Ru2AuAl3 intermetallic, (110) thin film, thickness ≈ 11 Å, indices referred to the ordered cell, Ga substituted for the outermost Al by GGA-PBEsol => mean nearest-neighbor separation 2.542 Å, height difference Δz between the highest and lowest atoms 8.899 Å, nearest-neighbor distance between a substituted site and the rest of the film 2.551 Å
SrO3 in Aea2, (100) surface, 11.7 Å film by HSE => mean nearest-neighbor separation 1.694 Å, film thickness measured between the outermost atomic centers 10.39 Å, shortest interatomic distance d_min 1.419 Å
TiCo2Al2 in I4mm, (110) surface, 11.9 Å film by r²SCAN => mean nearest-neighbor separation 2.418 Å, film thickness measured between the outermost atomic centers 10.20 Å, shortest interatomic distance d_min 2.359 Å
tungsten chromium boride (WCrB2) in I41md, (100) face, t_film = 4.5 Å by GGA-PBEsol => mean nearest-neighbor separation 1.973 Å, film thickness measured between the outermost atomic centers 2.987 Å, shortest interatomic distance d_min 1.748 Å
Pt2Ag3 intermetallic in R-3m, (10-11) face, t_film = 7.2 Å by r²SCAN => mean nearest-neighbor separation 2.735 Å, film thickness measured between the outermost atomic centers 5.971 Å, shortest interatomic distance d_min 2.635 Å
scandium aluminum germanide (ScAlGe), (100) thin film, thickness ≈ 8 Å, indices referred to the ordered cell, In substituted for the outermost Al by GGA-PBEsol => mean nearest-neighbor separation 2.636 Å, height difference Δz between the highest and lowest atoms 6.607 Å, nearest-neighbor distance between a substituted site and the rest of the film 2.692 Å
zirconium titanium tantalum nitride (Zr3Ti2TaN6) in C2/m, (010) face, t_film = 9.4 Å by r²SCAN => mean nearest-neighbor separation 2.105 Å, film thickness measured between the outermost atomic centers 7.720 Å, shortest interatomic distance d_min 1.983 Å
CuPt-ordered In2PAs in R3m, (11-20) surface, 4.2 Å film by r²SCAN => mean nearest-neighbor separation 2.521 Å, film thickness measured between the outermost atomic centers 2.780 Å, shortest interatomic distance d_min 2.487 Å
neptunium(IV) chloride (NpCl4) in I41/amd, (110) face, t_film = 11.6 Å by GGA-PBEsol => mean nearest-neighbor separation 2.574 Å, film thickness measured between the outermost atomic centers 11.66 Å, shortest interatomic distance d_min 2.451 Å
Pt2AuAg3 intermetallic in P-3m1, (0001) face, t_film = 21.2 Å by r²SCAN => mean nearest-neighbor separation 2.818 Å, film thickness measured between the outermost atomic centers 19.08 Å, shortest interatomic distance d_min 2.807 Å
Ca3InO in P63/mmc, (11-20) surface, 13.7 Å film by r²SCAN => mean nearest-neighbor separation 2.554 Å, film thickness measured between the outermost atomic centers 13.56 Å, shortest interatomic distance d_min 2.322 Å
CeAl intermetallic in Cmcm, (110) face, t_film = 20.2 Å by GGA-PBEsol => mean nearest-neighbor separation 2.817 Å, film thickness measured between the outermost atomic centers 18.67 Å, shortest interatomic distance d_min 2.595 Å